Relaxed structures from a DFT study of interstitial In near the interface of amorphous SiO2 on amorphous InGaZnO4 (model 2)

They can include metastable forms and reference structures, such as a clean host or a free molecule. Learned potentials proposed many of the starting structures, and made any amorphous part.

A periodic cell (Ga20In21O150Si35Zn20, net moment 1 μB), relaxed in r2SCAN:
246
Lattice="11 0 0 0 11 0 0 0 26.7144" pbc="T T T"
O 4.715 3.173 0.025
In 8.368 5.764 0.064
In 10.973 9.039 0.052
O 3.513 9.063 0.132
Zn 8.99 1.174 0.243
O 6.957 1.455 0.165
Zn 10.716 3.521 0.627
O 7.206 3.961 0.555
O 6.681 6.896 0.72
O 6.823 9.482 0.875
Zn 5.886 0.146 0.962
O 9.733 10.561 0.975
Ga 2.529 10.525 1.103
Zn 2.659 7.583 1.251
O 9.727 7.838 1.302
O 3.962 6.265 1.691
O 4.219 0.054 1.774
O 9.52 2.42 1.779
Zn 2.325 2.558 1.78
O 1.437 9.182 1.815
O 1.006 4.093 2.018
O 9.068 5.353 2.08
O 1.612 0.845 2.16
Zn 10.711 6.579 2.337
In 8.496 9.264 2.273
Zn 10.558 0.755 2.444
In 7.908 3.475 2.602
In 5.73 6.683 2.593
O 1.488 6.854 2.948
O 3.5 3.341 3.018
In 2.849 5.278 3.193
O 6.618 2.043 3.367
O 7.475 7.674 3.446
Ga 4.58 10.288 3.447
O 8.953 10.864 3.533
Ga 1.63 8.616 3.639
O 6.769 5.107 3.662
O 3.544 8.785 3.696
O 6.386 10.226 3.729
In 0.085 3.656 3.828
Ga 8.507 6.028 3.832
Zn 4.842 2.436 4.019
O 0.178 1.678 4.244
Zn 1.936 0.862 4.258
Ga 7.381 0.711 4.428
O 9.164 4.127 4.416
O 4.465 6.293 4.416
O 10.079 6.783 4.427
O 3.886 0.658 4.467
O 0.924 10.052 4.612
Zn 10.103 0.137 5.144
O 1.572 4.697 5.085
Zn 6.91 8.719 5.104
Ga 5.761 5.203 5.353
Ga 3.741 7.76 5.433
O 1.818 7.823 5.539
O 8.666 1.411 5.641
O 4.62 3.678 5.61
O 5.056 9.058 5.95
Ga 2.806 3.654 6.101
In 0.275 6.377 6.114
O 8.357 9.601 6.058
O 6.219 1.003 6.208
O 2.384 1.844 6.225
O 6.687 6.809 6.164
In 9.06 3.322 6.424
O 7.067 4.303 6.444
Ga 1.117 9.531 6.449
In 4.342 0.116 6.478
O 0.009 0.021 6.934
O 4.019 6.708 7.003
Zn 6.172 2.732 7.244
O 9.579 5.396 7.191
O 2.722 9.938 7.234
Zn 7.91 0.467 7.27
Ga 0.922 1.547 7.363
O 10.933 3.096 7.404
Ga 7.757 5.869 7.364
Zn 5.559 7.828 7.498
O 10.918 8.367 7.451
Ga 9.106 8.892 7.535
O 2.852 4.131 7.873
O 8.066 2.349 8.122
O 1.134 6.158 8.183
Ga 3.028 5.958 8.32
O 8.245 7.514 8.441
O 4.477 0.677 8.548
Zn 0.082 4.562 8.682
O 8.466 10.215 8.726
Zn 3.43 2.533 8.829
O 1.739 1.483 9.023
O 5.504 3.073 9.034
O 7.255 5.323 9.117
O 5.42 8.776 9.101
Ga 0.753 7.875 9.216
In 3.533 9.818 9.152
O 2.677 7.795 9.53
Ga 8.635 2.762 9.797
O 4.236 5.747 9.766
Ga 8.817 6.217 9.84
Ga 5.729 4.659 9.931
Zn 10.011 10.637 9.885
O 10.02 1.577 10.031
O 0.692 9.653 10.012
In 7.205 8.975 10.15
O 9.527 4.432 10.22
O 10.439 7.136 10.273
In 5.298 1.347 10.446
Ga 0.733 2.117 10.387
O 1.079 3.942 10.728
O 3.723 2.73 10.826
Ga 3.854 7.181 10.985
O 3.625 10.794 11.039
O 7.473 2.18 11.156
O 8.012 7.159 11.237
O 6.271 10.615 11.272
O 8.925 9.807 11.404
Ga 2.786 4.078 11.532
O 5.958 4.751 11.79
O 5.444 7.815 11.799
In 1.688 10.316 11.76
O 0.84 1.236 11.969
Zn 10.618 4.624 11.963
O 3.061 5.86 12.138
In 9.753 8.031 12.224
O 2.888 8.515 12.205
In 7.858 0.43 12.368
In 4.709 9.672 12.514
Zn 6.853 3.329 12.719
O 10.971 6.321 12.846
In 6.795 6.405 12.781
Zn 1.672 7.215 12.864
O 2.569 3.627 13.318
O 0.396 9.074 13.301
O 6.2 1.685 13.432
O 10.359 3.409 13.657
In 1.163 2.085 13.807
O 7.986 4.511 13.82
O 8.344 7.415 13.904
O 2.065 10.999 13.874
O 8.372 10.662 14.144
In 3.615 5.176 14.151
O 5.154 10.474 14.286
O 5.367 6.331 14.416
Si 0.988 10.011 14.531
Si 5.435 0.986 14.698
Si 9.116 3.724 14.692
O 2.384 6.696 14.966
O 4.059 1.798 15.062
In 0.034 6.422 15.14
O 10.82 10.959 15.14
O 8.457 2.388 15.321
Si 9.287 10.471 15.42
Si 8.219 7.791 15.48
O 1.588 2.714 15.673
Si 5.396 7.319 15.742
O 6.69 8.251 15.745
O 4.175 8.365 15.742
O 1.6 9.097 15.715
O 9.331 8.898 15.83
Si 2.657 7.934 16.031
O 6.308 1.121 16.07
Si 3.113 2.593 16.085
O 3.855 4.144 16.136
O 9.669 4.47 16.08
Si 7.795 1.514 16.528
O 8.356 6.596 16.553
O 8.743 0.231 16.726
O 5.213 6.278 16.977
Si 9.216 5.469 17.31
Si 4.689 4.816 17.412
O 3.118 2.022 17.582
O 2.539 7.541 17.581
O 5.905 3.859 17.788
O 7.817 2.201 17.985
O 10.41 6.12 18.194
O 0.712 0.833 18.382
O 8.289 4.746 18.383
Si 7.253 3.549 18.635
O 3.678 4.888 18.642
Si 2.005 1.81 18.733
Si 2.545 7.929 19.158
O 1.404 3.219 19.253
O 9.887 9.784 19.265
O 2.937 9.47 19.413
Si 10.84 0.092 19.554
Si 10.811 6.533 19.73
O 1.089 7.511 19.691
O 2.917 1.096 19.869
O 3.618 7.08 20.001
Si 3.811 5.492 20.148
O 7.052 3.458 20.22
O 9.89 1.159 20.344
O 0.132 5.152 20.531
O 9.684 7.444 20.468
Si 2.561 10.645 20.477
Si 9.296 9.015 20.614
O 0.965 10.59 20.62
Si 1.278 4.002 20.668
O 5.279 5.292 20.729
O 2.674 4.757 21.018
O 7.703 9.089 20.963
Si 6.375 4.33 21.411
Si 9.396 0.614 21.805
O 1.029 2.865 21.792
O 9.836 10.005 21.838
O 7.777 0.559 21.938
O 3.22 10.535 21.914
O 7.39 5.27 22.208
Si 7.244 10.028 22.241
O 5.608 3.263 22.326
O 5.653 9.899 22.331
O 10.06 1.546 22.936
Si 4.373 10.589 23.022
Si 0.49 2.273 23.194
O 8.719 7.35 23.312
O 9.656 4.98 23.389
O 4.815 1.062 23.502
Si 8.248 5.794 23.484
Si 5.179 2.61 23.708
O 7.855 9.706 23.714
O 1.385 1.213 24.051
O 0.508 3.49 24.24
O 3.827 3.328 24.274
O 0.95 6.01 24.307
O 3.798 9.815 24.301
Si 8.853 8.59 24.355
Si 10.79 4.895 24.51
O 6.37 2.839 24.791
O 10.306 9.054 24.805
O 7.543 5.551 24.886
O 3.247 7.275 24.865
Si 2.04 6.36 25.449
O 5.585 8.364 25.436
Si 3.988 8.632 25.372
Si 1.169 1.259 25.677
Si 3.396 3.509 25.813
O 8.149 8.105 25.766
O 2.684 4.94 26.018
O 10.219 4.908 26.047
O 10.745 1.839 26.18
O 2.33 2.335 26.326
O 1.489 10.792 26.269
Si 6.322 2.914 26.416
Si 6.736 8.244 26.535
O 1.283 7.166 26.623

A periodic cell (Ga20In21O150Si35Zn20, charge +2, net moment 1 μB), relaxed in r2SCAN:
246
Lattice="11 0 0 0 11 0 0 0 26.7144" pbc="T T T"
O 4.734 3.132 0.012
In 10.969 9.056 0.042
In 8.366 5.81 0.127
O 1.284 7.009 0.055
O 6.966 1.449 0.179
O 3.493 9.071 0.165
Zn 8.961 1.113 0.25
Zn 10.65 3.426 0.594
O 7.213 3.968 0.591
O 6.681 6.934 0.739
O 6.786 9.497 0.922
Zn 5.871 0.173 1.01
O 9.724 10.515 0.996
Ga 2.504 10.524 1.115
O 9.756 7.729 1.202
Zn 2.736 7.613 1.299
Zn 2.303 2.575 1.702
O 3.966 6.239 1.737
Zn 10.995 6.293 1.711
O 4.191 0.047 1.805
O 9.504 2.365 1.816
O 1.423 9.15 1.822
O 0.944 4.131 1.952
O 1.571 0.859 2.14
O 9.139 5.329 2.108
In 8.525 9.166 2.232
Zn 10.521 0.706 2.467
In 7.918 3.473 2.63
In 5.764 6.633 2.603
O 1.383 6.757 3
O 3.397 3.3 3.056
In 2.856 5.275 3.25
O 6.601 2.022 3.37
O 7.498 7.651 3.43
Ga 4.535 10.223 3.456
O 8.937 10.771 3.53
Ga 1.543 8.519 3.642
O 6.832 5.094 3.678
O 3.482 8.723 3.7
In 0.123 3.584 3.788
Ga 8.641 6.061 3.816
O 6.336 10.185 3.756
Zn 4.799 2.383 3.984
Zn 1.914 0.778 4.202
O 0.183 1.621 4.298
Ga 7.366 0.651 4.379
O 9.243 4.111 4.433
O 4.486 6.246 4.435
O 3.84 0.607 4.468
O 0.887 9.973 4.634
O 9.892 6.936 4.786
O 1.567 4.611 5.132
Zn 6.899 8.666 5.079
Zn 10.088 0.04 5.15
Ga 5.794 5.134 5.337
Ga 3.726 7.708 5.439
O 8.633 1.313 5.616
O 4.618 3.624 5.603
O 1.805 7.746 5.561
O 5.038 8.996 5.948
Ga 2.82 3.566 6.132
In 0.276 6.291 6.134
O 8.307 9.543 6.093
O 6.173 0.936 6.249
O 6.688 6.72 6.199
O 2.439 1.747 6.335
In 9.059 3.211 6.38
O 7.078 4.195 6.437
In 4.287 0.076 6.482
Ga 1.113 9.417 6.465
O 3.999 6.655 7.023
O 10.986 10.895 6.981
Zn 7.861 0.332 7.232
Zn 6.147 2.654 7.249
O 9.588 5.243 7.275
O 2.706 9.855 7.262
Ga 0.935 1.408 7.38
O 10.891 2.909 7.408
Ga 7.764 5.745 7.353
Zn 5.565 7.754 7.478
O 10.935 8.267 7.535
Ga 9.12 8.767 7.491
O 2.842 4.029 7.92
O 8.073 2.215 8.112
O 1.169 6.064 8.21
Ga 3.069 5.858 8.342
Zn 0.13 4.422 8.544
O 8.31 7.392 8.458
O 4.394 0.604 8.584
O 8.507 10.101 8.72
Zn 3.347 2.412 8.902
O 5.467 2.972 9.049
O 1.612 1.375 9.118
O 7.223 5.207 9.132
O 5.486 8.718 9.073
In 3.577 9.685 9.15
Ga 0.812 7.725 9.256
O 2.723 7.697 9.609
Ga 8.6 2.719 9.747
Zn 10.148 10.443 9.69
O 4.256 5.675 9.801
Ga 8.815 6.087 9.78
Ga 5.698 4.545 9.963
O 0.773 9.498 10.032
O 9.547 4.326 10.115
In 7.259 8.851 10.142
O 9.831 1.377 10.331
In 5.306 1.24 10.425
O 10.593 6.839 10.412
Ga 0.61 1.961 10.505
O 1.067 3.801 10.639
O 3.748 2.668 10.939
O 7.39 2.195 11.129
Ga 3.885 7.084 11.071
O 3.707 10.658 11.064
O 8.119 7.033 11.211
O 6.455 10.594 11.236
O 9.1 9.562 11.334
Ga 2.678 3.98 11.529
Zn 10.833 5.044 11.485
O 5.534 7.795 11.789
In 1.774 10.141 11.791
In 8.327 0.403 11.883
O 5.913 4.685 11.869
O 0.901 1.067 12.052
O 3.167 5.693 12.215
In 9.871 7.845 12.31
O 2.999 8.394 12.33
In 4.856 9.661 12.545
Zn 7.1 3.281 12.68
In 6.886 6.373 12.743
O 0.201 6.076 13.051
Zn 1.907 7.087 13.2
O 0.423 8.964 13.313
O 2.37 3.6 13.388
O 8.237 4.6 13.544
In 4.409 4.426 13.65
O 5.624 2.697 13.824
O 8.396 7.402 13.849
O 8.589 0.671 13.862
O 2.164 10.781 13.943
In 1.248 1.774 13.96
O 10.481 3.264 14.023
O 5.413 10.992 13.954
O 5.437 6.138 14.331
Si 0.975 9.878 14.562
Si 5.297 1.359 14.744
Si 9.158 3.941 14.705
In 0.91 4.78 14.682
O 10.902 0.054 14.998
Si 9.253 10.953 15.122
O 3.754 1.674 15.231
O 2.014 6.482 15.205
Si 8.141 8.022 15.325
O 8.974 9.384 15.324
O 3.947 8.136 15.427
O 6.534 8.222 15.485
O 8.196 3.062 15.628
Si 5.276 7.216 15.56
O 1.544 2.998 15.746
O 9.922 5.011 15.804
O 1.421 8.977 15.811
O 6.247 1.389 16.069
Si 2.484 7.785 16.084
Si 3.063 2.722 16.242
O 3.962 4.118 16.162
O 8.802 0.665 16.483
Si 7.711 1.842 16.584
O 8.599 7.088 16.551
O 5.191 6.344 16.913
Si 9.369 5.821 17.176
Si 4.701 4.899 17.438
O 3.005 2.11 17.695
O 2.649 7.624 17.658
O 5.952 4.054 17.925
O 8.405 4.879 18.027
O 7.763 2.308 18.121
O 10.558 6.309 18.142
O 0.655 0.886 18.416
Si 7.379 3.786 18.635
O 3.637 4.985 18.625
Si 1.902 1.877 18.846
Si 2.61 8.016 19.238
O 1.284 3.293 19.297
O 9.806 9.86 19.254
O 3.009 9.554 19.497
Si 10.793 0.126 19.586
Si 10.853 6.664 19.728
O 1.135 7.633 19.753
O 2.818 1.187 19.981
O 3.65 7.124 20.075
O 7.343 3.841 20.23
Si 3.786 5.525 20.167
O 9.879 1.216 20.381
O 9.668 7.519 20.426
O 0.095 5.27 20.526
Si 2.527 10.701 20.549
Si 9.241 9.073 20.608
O 0.928 10.569 20.612
Si 1.203 4.093 20.706
O 5.236 5.245 20.741
O 2.627 4.807 21.019
O 7.654 9.113 20.967
Si 6.439 4.445 21.441
Si 9.337 0.66 21.82
O 0.931 2.975 21.839
O 9.787 10.054 21.834
O 7.715 0.595 21.912
O 3.164 10.618 21.998
Si 7.192 10.062 22.235
O 5.792 3.241 22.294
O 7.293 5.466 22.315
O 5.603 9.897 22.33
O 9.989 1.581 22.968
Si 4.364 10.626 23.057
Si 0.418 2.313 23.218
O 8.755 7.431 23.361
O 4.893 1.079 23.515
O 9.598 5.023 23.454
Si 8.226 5.904 23.558
Si 5.287 2.627 23.681
O 7.823 9.778 23.709
O 1.341 1.235 24.029
O 3.916 3.341 24.232
O 0.434 3.494 24.307
O 3.792 9.862 24.349
O 0.916 6.018 24.379
Si 8.837 8.694 24.375
Si 10.742 4.914 24.561
O 6.444 2.875 24.801
O 10.296 9.166 24.816
O 3.168 7.315 24.924
O 7.534 5.668 24.968
Si 3.959 8.656 25.394
Si 2.04 6.311 25.504
O 5.546 8.357 25.46
Si 1.163 1.237 25.655
Si 3.441 3.471 25.765
O 8.126 8.237 25.785
O 2.733 4.9 25.994
O 10.208 4.923 26.119
O 10.734 1.778 26.197
O 2.344 2.314 26.284
O 1.493 10.773 26.258
Si 6.354 2.918 26.424
Si 6.71 8.286 26.548

A periodic cell (Ga20In21O150Si35Zn20, charge +2, net moment 1 μB), relaxed in r2SCAN:
246
Lattice="11 0 0 0 11 0 0 0 26.7144" pbc="T T T"
O 4.726 3.131 0.02
In 10.959 9.066 0.048
In 8.348 5.788 0.119
O 1.276 7.007 0.057
O 6.958 1.443 0.193
O 3.496 9.073 0.164
Zn 8.954 1.127 0.257
Zn 10.653 3.433 0.604
O 7.208 3.958 0.598
O 6.675 6.923 0.732
O 6.784 9.489 0.921
Zn 5.864 0.159 1.014
O 9.716 10.53 1.004
Ga 2.504 10.521 1.111
O 9.758 7.755 1.225
Zn 2.731 7.614 1.294
Zn 2.304 2.577 1.709
O 3.96 6.239 1.732
Zn 10.981 6.308 1.716
O 4.184 0.05 1.811
O 9.504 2.376 1.827
O 1.424 9.15 1.821
O 0.948 4.126 1.963
O 1.563 0.859 2.131
O 9.135 5.338 2.104
In 8.521 9.187 2.244
Zn 10.513 0.717 2.473
In 7.92 3.482 2.649
In 5.759 6.639 2.597
O 1.378 6.755 2.998
O 3.392 3.301 3.07
In 2.848 5.277 3.247
O 6.598 2.045 3.399
O 7.49 7.665 3.421
Ga 4.535 10.23 3.464
O 8.931 10.799 3.544
Ga 1.537 8.513 3.641
O 6.832 5.108 3.675
O 3.479 8.728 3.697
In 0.124 3.588 3.804
Ga 8.637 6.076 3.812
O 6.338 10.21 3.756
Zn 4.795 2.394 4.002
Zn 1.913 0.75 4.164
O 0.209 1.624 4.317
Ga 7.361 0.678 4.414
O 9.25 4.129 4.447
O 4.483 6.251 4.423
O 3.828 0.614 4.474
O 0.887 9.969 4.626
O 9.889 6.958 4.776
Zn 6.904 8.687 5.068
Zn 10.083 0.061 5.156
O 1.559 4.612 5.152
Ga 5.791 5.154 5.336
Ga 3.725 7.716 5.426
O 8.647 1.355 5.64
O 4.609 3.646 5.629
O 1.803 7.74 5.567
O 5.029 9.014 5.937
Ga 2.819 3.583 6.141
O 8.3 9.57 6.095
O 6.18 0.949 6.245
In 0.226 6.3 6.165
O 6.702 6.751 6.168
O 2.494 1.764 6.409
In 9.081 3.258 6.429
O 7.072 4.215 6.424
In 4.287 0.087 6.488
Ga 1.115 9.404 6.457
O 4.043 6.644 6.994
O 10.986 10.884 6.968
Zn 7.877 0.365 7.25
Zn 6.161 2.673 7.243
O 9.57 5.263 7.299
Ga 7.763 5.774 7.331
O 2.697 9.867 7.269
Ga 0.949 1.373 7.373
O 10.924 2.897 7.422
Zn 5.592 7.781 7.453
O 10.92 8.273 7.533
Ga 9.108 8.786 7.493
O 2.753 4.067 7.96
O 8.074 2.245 8.136
O 1.199 6.113 8.18
Ga 3.1 5.957 8.351
Zn 0.68 4.259 8.49
O 8.304 7.414 8.466
O 4.414 0.589 8.593
O 8.501 10.118 8.725
Zn 3.366 2.391 8.885
O 5.431 2.98 9.025
O 1.61 1.377 9.12
O 7.199 5.234 9.09
O 5.48 8.701 9.068
In 3.583 9.678 9.151
Ga 0.792 7.721 9.257
O 2.726 7.686 9.597
Zn 10.131 10.422 9.719
Ga 8.586 2.715 9.788
O 4.265 5.68 9.796
Ga 8.827 6.04 9.757
Ga 5.706 4.549 9.939
O 0.768 9.487 10.037
In 7.261 8.812 10.131
O 9.37 4.306 10.348
In 5.304 1.229 10.439
O 9.81 1.359 10.352
O 10.593 6.808 10.399
Ga 0.585 1.933 10.503
O 1.044 3.798 10.569
O 3.728 2.653 10.929
O 7.335 2.137 11.132
Ga 3.887 7.071 11.079
O 3.702 10.644 11.067
O 8.117 7.016 11.19
O 6.442 10.545 11.232
O 9.1 9.542 11.337
Ga 2.651 3.964 11.51
Zn 10.778 4.996 11.497
O 5.914 4.664 11.847
O 5.53 7.77 11.793
In 1.772 10.127 11.797
In 8.293 0.363 11.898
O 0.903 1.059 12.05
O 3.153 5.672 12.198
In 9.869 7.813 12.292
O 2.993 8.374 12.323
In 4.857 9.637 12.544
Zn 7.103 3.265 12.664
In 6.895 6.345 12.726
O 0.199 6.048 13.038
Zn 1.895 7.067 13.191
O 0.416 8.94 13.31
O 2.341 3.582 13.363
In 4.401 4.403 13.619
O 8.212 4.575 13.565
O 5.619 2.682 13.812
O 8.402 7.371 13.839
O 8.573 0.645 13.871
O 2.147 10.764 13.943
O 5.406 10.98 13.945
In 1.234 1.756 13.964
O 10.468 3.245 14.02
O 5.428 6.112 14.309
Si 0.961 9.856 14.56
Si 5.288 1.347 14.735
Si 9.147 3.916 14.712
In 0.898 4.765 14.675
O 10.887 0.031 15
Si 9.238 10.923 15.128
O 3.744 1.663 15.218
O 2.003 6.464 15.199
Si 8.135 7.99 15.313
O 8.971 9.351 15.32
O 3.94 8.113 15.409
Si 5.269 7.191 15.537
O 6.527 8.197 15.457
O 8.203 3.029 15.643
O 1.54 2.988 15.738
O 9.917 4.989 15.804
O 1.415 8.958 15.808
O 6.233 1.375 16.064
Si 2.48 7.767 16.075
Si 3.058 2.709 16.235
O 3.959 4.101 16.157
O 8.778 0.625 16.492
O 8.576 7.055 16.546
Si 7.698 1.812 16.59
O 5.189 6.326 16.895
Si 9.36 5.799 17.174
Si 4.7 4.884 17.428
O 2.654 7.612 17.65
O 2.997 2.092 17.686
O 5.951 4.042 17.92
O 8.41 4.847 18.03
O 7.744 2.279 18.127
O 10.546 6.301 18.137
O 0.649 0.875 18.413
Si 7.373 3.762 18.636
O 3.638 4.975 18.618
Si 1.897 1.865 18.841
Si 2.608 8.005 19.229
O 1.281 3.282 19.293
O 9.801 9.851 19.255
O 3.007 9.543 19.491
Si 10.789 0.116 19.585
Si 10.85 6.655 19.722
O 1.132 7.624 19.739
O 2.815 1.176 19.975
O 3.647 7.114 20.069
O 7.336 3.822 20.231
Si 3.785 5.515 20.159
O 9.877 1.207 20.382
O 9.669 7.511 20.428
O 0.095 5.262 20.519
Si 2.525 10.69 20.544
Si 9.239 9.064 20.611
O 0.926 10.557 20.608
Si 1.202 4.084 20.701
O 5.235 5.235 20.736
O 2.626 4.796 21.012
O 7.652 9.103 20.971
Si 6.437 4.437 21.439
Si 9.336 0.653 21.82
O 0.929 2.969 21.837
O 9.786 10.046 21.836
O 7.714 0.587 21.914
O 3.161 10.611 21.993
Si 7.19 10.055 22.237
O 5.792 3.241 22.304
O 7.295 5.464 22.302
O 5.601 9.892 22.329
O 9.987 1.576 22.968
Si 4.361 10.622 23.053
Si 0.415 2.31 23.217
O 8.758 7.425 23.362
O 4.888 1.075 23.513
O 9.595 5.017 23.452
Si 8.223 5.898 23.551
Si 5.283 2.622 23.686
O 7.819 9.769 23.712
O 1.337 1.233 24.033
O 3.913 3.337 24.237
O 0.431 3.492 24.305
O 3.79 9.857 24.346
O 0.911 6.016 24.381
Si 8.837 8.687 24.377
Si 10.738 4.911 24.56
O 6.437 2.863 24.811
O 10.292 9.166 24.82
O 3.164 7.313 24.929
O 7.524 5.657 24.956
Si 3.959 8.653 25.393
Si 2.033 6.31 25.506
O 5.546 8.354 25.458
Si 1.156 1.239 25.659
Si 3.436 3.47 25.769
O 8.127 8.223 25.786
O 2.727 4.898 25.996
O 10.2 4.919 26.118
O 10.729 1.784 26.203
O 2.339 2.313 26.288
O 1.486 10.774 26.259
Si 6.344 2.909 26.434
Si 6.711 8.278 26.546

A periodic cell (Ga20In21O150Si35Zn20, net moment 1 μB), relaxed in r2SCAN:
246
Lattice="11 0 0 0 11 0 0 0 26.7144" pbc="T T T"
O 4.753 3.205 0.005
In 10.994 9.039 0.041
O 3.508 9.05 0.107
Zn 9.036 1.175 0.244
O 7.004 1.51 0.181
In 8.461 5.875 0.156
Zn 10.748 3.525 0.627
O 7.236 4.021 0.589
O 6.695 6.957 0.726
O 6.788 9.529 0.896
Zn 5.911 0.229 0.984
O 9.748 10.542 0.981
Ga 2.552 10.509 1.077
Zn 2.677 7.554 1.221
O 9.713 7.78 1.239
O 3.969 6.229 1.673
O 4.238 0.037 1.764
O 9.564 2.411 1.795
Zn 2.369 2.531 1.754
O 1.447 9.166 1.791
O 1.047 4.055 2.028
O 1.633 0.826 2.135
O 9.119 5.337 2.121
In 8.485 9.243 2.246
Zn 10.576 0.721 2.45
Zn 10.717 6.594 2.368
In 7.929 3.458 2.599
In 5.739 6.652 2.576
O 1.507 6.833 2.93
O 3.546 3.308 2.999
In 2.852 5.235 3.168
O 6.644 2.007 3.356
O 7.493 7.653 3.428
Ga 4.611 10.253 3.43
O 8.973 10.821 3.535
Ga 1.667 8.588 3.613
O 6.787 5.084 3.659
O 3.578 8.743 3.657
O 6.413 10.205 3.737
In 0.091 3.59 3.821
Ga 8.516 6.005 3.855
Zn 4.869 2.397 4.016
Zn 1.963 0.794 4.211
O 0.21 1.612 4.252
O 3.907 0.619 4.447
Ga 7.402 0.685 4.434
O 9.178 4.09 4.415
O 4.485 6.253 4.395
O 10.085 6.797 4.413
O 0.967 9.998 4.605
Zn 10.107 0.074 5.146
O 1.593 4.637 5.065
Zn 6.945 8.702 5.089
Ga 5.773 5.176 5.35
Ga 3.776 7.724 5.405
O 1.857 7.771 5.532
O 4.632 3.642 5.612
O 8.674 1.362 5.659
O 5.061 9.037 5.923
Ga 2.825 3.585 6.063
In 0.262 6.355 6.096
O 6.755 6.801 6.126
O 8.364 9.573 6.095
O 6.21 0.988 6.233
O 2.463 1.763 6.25
In 9.056 3.287 6.427
O 7.056 4.28 6.447
Ga 1.152 9.437 6.445
In 4.328 0.108 6.482
O 0.012 10.902 6.913
O 4.11 6.65 6.967
O 9.6 5.333 7.107
O 10.982 2.962 7.241
Zn 7.893 0.431 7.295
Ga 0.955 1.404 7.313
Zn 6.165 2.717 7.282
Ga 7.813 5.854 7.331
O 2.735 9.898 7.252
Zn 5.633 7.813 7.446
O 10.935 8.291 7.468
Ga 9.141 8.873 7.564
O 2.789 4.096 7.856
O 8.045 2.337 8.133
O 1.22 6.161 8.119
Ga 3.104 5.976 8.296
Zn 0.703 4.293 8.381
O 8.363 7.446 8.477
O 4.477 0.637 8.589
O 8.448 10.165 8.764
Zn 3.391 2.475 8.865
O 1.722 1.376 8.996
O 5.492 8.76 9.034
O 5.414 3.054 9.064
O 7.227 5.322 9.058
In 3.603 9.743 9.149
Ga 0.737 7.742 9.25
O 2.68 7.775 9.563
Ga 8.613 2.724 9.821
O 4.249 5.728 9.754
Ga 5.737 4.655 9.906
Ga 8.807 6.095 9.857
O 9.973 1.505 9.998
Zn 9.942 10.566 9.992
O 0.53 9.45 10.095
In 7.202 8.912 10.181
O 1.08 3.853 10.286
Ga 0.692 1.987 10.368
O 9.299 4.353 10.448
O 10.565 6.809 10.405
In 5.244 1.308 10.493
O 3.604 2.639 10.927
Ga 3.763 7.08 11.043
O 7.396 2.078 11.121
O 3.56 10.651 11.065
O 8.071 7.126 11.243
O 6.197 10.542 11.295
Ga 2.576 3.991 11.525
Zn 10.865 4.937 11.5
O 8.87 9.715 11.509
O 6.051 4.745 11.753
O 5.4 7.751 11.762
In 1.638 10.102 11.765
O 0.747 0.994 11.897
O 2.878 5.755 12.054
In 9.779 7.916 12.345
O 2.843 8.38 12.343
In 7.775 0.354 12.368
In 4.652 9.573 12.566
Zn 7.006 3.298 12.654
O 1.306 3.667 12.843
In 6.849 6.43 12.777
O 10.978 6.149 13.06
Zn 1.747 7.048 13.175
O 0.325 9.018 13.357
O 6.233 1.718 13.486
In 4.387 4.471 13.655
In 0.938 1.773 13.8
O 8.058 4.527 13.763
O 2.039 10.873 13.922
O 8.305 7.523 13.957
O 8.512 0.205 14.199
O 10.211 3.001 14.238
O 5.278 10.435 14.267
O 5.495 6.277 14.367
In 0.716 4.752 14.577
Si 0.95 9.892 14.601
Si 5.475 0.955 14.718
Si 8.97 3.792 14.875
O 4.036 1.692 15.027
O 1.911 6.418 15.184
O 10.888 10.979 15.216
O 1.767 3.027 15.363
Si 8.1 7.931 15.52
O 3.899 8.084 15.482
Si 9.285 10.719 15.478
Si 5.276 7.248 15.648
O 6.528 8.259 15.767
O 1.446 8.943 15.793
O 9.097 9.153 15.836
O 8.029 2.963 15.869
O 9.891 4.854 15.884
Si 3.195 2.632 16.024
O 6.284 1.061 16.143
Si 2.432 7.694 16.069
O 4.072 3.982 16.303
O 8.401 6.771 16.615
O 8.851 0.583 16.763
Si 7.648 1.657 16.757
O 5.109 6.321 16.961
Si 9.357 5.656 17.252
O 2.848 1.883 17.389
Si 4.741 4.852 17.498
O 2.54 7.512 17.66
O 6.074 4.179 18.03
O 10.53 6.316 18.141
O 8.621 4.603 18.2
O 7.558 2.14 18.296
O 0.598 0.812 18.363
Si 1.895 1.781 18.669
O 3.675 4.875 18.691
Si 7.414 3.679 18.751
O 1.353 3.213 19.194
Si 2.573 7.933 19.227
O 9.835 9.769 19.279
O 2.992 9.469 19.478
Si 10.789 0.071 19.568
Si 10.843 6.594 19.734
O 2.87 1.109 19.772
O 1.115 7.574 19.808
O 3.624 7.059 20.07
Si 3.787 5.465 20.199
O 7.366 3.803 20.344
O 9.862 1.155 20.355
O 0.105 5.159 20.454
O 9.666 7.438 20.474
Si 2.556 10.684 20.468
Si 1.228 3.987 20.622
Si 9.262 9.003 20.637
O 0.957 10.587 20.597
O 5.229 5.241 20.819
O 2.616 4.727 21.024
O 7.672 9.067 20.986
Si 6.433 4.434 21.505
O 0.947 2.849 21.738
Si 9.356 0.615 21.809
O 9.811 10.008 21.843
O 7.735 0.564 21.898
O 3.215 10.706 21.914
Si 7.201 10.041 22.232
O 5.776 3.21 22.316
O 5.61 9.907 22.304
O 7.255 5.471 22.389
O 10.018 1.537 22.948
Si 4.369 10.641 23.024
Si 0.451 2.276 23.167
O 9.603 5.027 23.42
O 8.771 7.439 23.371
O 4.9 1.068 23.56
Si 8.243 5.911 23.587
Si 5.281 2.623 23.712
O 7.82 9.774 23.71
O 1.376 1.235 24.018
O 3.917 3.358 24.238
O 0.471 3.505 24.192
O 0.942 6.017 24.277
O 3.773 9.833 24.273
Si 8.853 8.707 24.381
Si 10.774 4.911 24.506
O 6.453 2.901 24.805
O 3.252 7.288 24.818
O 10.304 9.194 24.812
O 7.593 5.688 25.014
Si 3.984 8.645 25.34
Si 2.05 6.366 25.404
O 5.583 8.396 25.418
Si 1.198 1.271 25.65
Si 3.443 3.525 25.772
O 8.151 8.255 25.793
O 2.707 4.947 25.961
O 10.253 4.915 26.059
O 10.782 1.849 26.179
O 1.522 10.806 26.243
O 2.377 2.344 26.275
Si 6.374 2.976 26.43
Si 6.722 8.303 26.536
O 1.299 7.17 26.585
